According to rev-vdW-DF2//r²SCAN+rVV10, the reaction Si-H* + SiH2Me2 → Si-SiHMe2* + H2 (ligand exchange on a hydrogen-ended surface) on dimerized silicon (100)-(2×1) with one Si–H bond per dimer atom (1.18 nm² cell) (remark: not checked against measurements) has a ΔE‡ relative to the adsorbed reactants of 2.09 eV, a relative energy of the TS (separated reactants = 0) of 1.78 eV, a reverse barrier from the adsorbed products of 2.16 eV and an overall kinetic barrier (largest E_later − E_earlier over all pairs of states, counting desorption) of 2.09 eV.